Computed values

## Ti2S2TeSe, sheet
PBEsol results
remark: doubtful: the cell and its end members may not have kept one structure
ΔE_mix vs. isostructural 2D TiSSe and 2D TiSTe: -9.944 meV atom⁻¹